Simulation summary

r2SCAN predicts that an AuBa3(11-20) slab (R-3m) (slab thickness = 13.8 Å) has a work function φ of 2.37 eV.

r2SCAN gives Al5As5In2Sb2 (Cm) an a of 7.278 Å, a unit-cell edge length b of 4.202 Å and a unit cell dimension c of 24.13 Å.

r2SCAN gives silver on the magnesium site (site 3 of 3) in Mg5O6Zn (R3) (1/20 substitution) a cell spin magnetic moment of 1 Bohr magnetons and a largest on-site spin moment of 0.382 Bohr magnetons.

r2SCAN predicts that a Ni2SiSr(100) slab (Pmmn) (slab thickness = 7.9 Å) has a surface energy σ of 1.37 J/m^2.